Computed values

crystal	symmetry	case	method	remark	result	measured
GaSiAsSe	R3m	-	the study of doping limits (r2SCAN+rVV10, against HSE06's band edges)	-	E$_F$ − E$_V$ at the p-type doping limit -0.31 eV; n-type doping limit below the conduction band minimum 0.40 eV	-
Cs$_6$Cu$_{12}$ScTi$_2$Mo$_2$ReTe$_8$Se$_{12}$S$_4$	C2	(010) facet	DFT (r2SCAN)	-	E$_{surf}$ 0.31 J m-2	-
SrCu$_2$Mo$_2$O$_8$	P$\bar{1}$	without spin polarization	r2SCAN+U	-	formation energy per atom -1.90 eV per atom	-
ZnSiSe	Pmn2$_1$	-	DFT (r2SCAN)	-	formation energy per atom -0.47 eV per atom	-
Ti$_2$AlC	R$\bar{3}$m	-	DFT (r2SCAN)	-	theoretical density 4.04 g/cm3; formation energy with respect to competing phases 36 meV atom⁻¹; cohesive energy E$_c$ 5.90 eV per atom; total DOS at the Fermi energy 0.34 per eV per atom	Ti2AlC (P63/mmc): density 4 g/cm³ (polycrystal, 298 K)
Cs$_3$Hf$_{12}$N$_{16}$	R32	-	r2SCAN+rVV10	-	theoretical density 10.07 g/cm3; formation energy with respect to competing phases 17 meV atom⁻¹; cohesive energy E$_c$ 6.88 eV per atom; total DOS at the Fermi energy 0.16 per eV per atom	-
BiMg2FeO6	R3	-	HSE06 (on a learned potential's structures, which DFT didn't relax again where its forces were small, with any size correction from that potential's own relaxations, and in HSE06's lattice)	here with no correction for the supercell's size	E$_m$ (Cu_i, lowest-barrier path, HSE06) 1.01 eV	-
ZrBi$_3$	I4/mcm	-	r2SCAN+D4	-	formation energy per atom -0.14 eV per atom	-
Ac$_3$Sb$_2$N	Pnma	-	DFT (r2SCAN)	-	formation energy per atom -1.46 eV per atom	-
LiCaZnAlO$_4$	I$\bar{4}$	-	hybrid DFT (HSE06)	-	volume 11.4 A^3/atom	-
ordered Ta$_{2.5}$Nb$_{0.5}$Ir$_2$PtAl$_2$Sb	Amm2	-	DFT (r2SCAN)	-	net spin moment 0.00 μ_B/atom	-
VO$_2$(M1)	-	without spin polarization	DFT (r2SCAN)	-	formation energy per atom -2.57 eV per atom	VO2 (alpha, monoclinic, P21/c): formation enthalpy -717.6 kJ/mol (298 K)